Compound  Space group  System  Functional  DFT-RPBE adsorption energy E<sub>ad</sub> of molecularly adsorbed N<sub>2</sub> [eV]
Ni<sub>7</sub>CoSi<sub>8</sub>  P-1  (-111) face  RPBE  -0.30
ScHf3Si4  Pmm2  (001) surface  RPBE  -0.39
SnBa<sub>6</sub>O<sub>2</sub>  C2/m  (001) face  RPBE  -0.92
Ni<sub>12</sub>Ca<sub>2</sub>Si<sub>7</sub>  P-6  (10-10) face  RPBE  -0.17
Co3Ni4  I4/mmm  (107) surface  RPBE  -0.17
Sn<sub>3</sub>Ca<sub>7</sub>O<sub>2</sub>  Cmmm  (010) face  RPBE  -0.15
LaCaGe<sub>3</sub>  Cmcm  (010) face  RPBE  -0.15
Tb5ZnS4  I4/m  (310) surface  RPBE  -0.62
HfZr2Mn9  P3m1  (10-10) surface  RPBE  -1.72
Ir<sub>7</sub>Zr<sub>4</sub>Ge<sub>6</sub>  Im-3m  (111) face  RPBE  -0.31
Ir<sub>2</sub>La<sub>4</sub>Br  R-3m  (0001) face  RPBE  -0.16
AgCa  Cmcm  (010) face  RPBE  -0.15
ZnOs<sub>5</sub>Si<sub>4</sub>  P4/mmm  (001) face  RPBE  -0.86
TmRu3B2 (10-10) surface  P6/mmm  -  RPBE  -1.12
GaCo<sub>5</sub>Mn<sub>6</sub>  Cmmm  (001) face  RPBE  -0.19
Cd<sub>2</sub>RhY  Cmcm  (010) face  RPBE  -0.24
Co5Al6  P-3m1  (0001) surface  RPBE  -0.56
IrLi<sub>2</sub>Si<sub>3</sub>  P6<sub>3</sub>/mmc  (10-10) face  RPBE  -0.10
Ni<sub>7</sub>CoGe<sub>8</sub>  P-1  (-111) face  RPBE  -0.28
PtLuAs  P6<sub>3</sub>/mmc  (10-14) face  RPBE  -0.19
AlTh<sub>4</sub>Ge  I422  (110) face  RPBE  -2.60
Ru<sub>2</sub>PrB  Pnma  (001) face  RPBE  -0.53
α-molybdenum disilicide  -  (110) face  RPBE  -0.57
Hf3BN2  Immm  (010) surface  RPBE  -0.21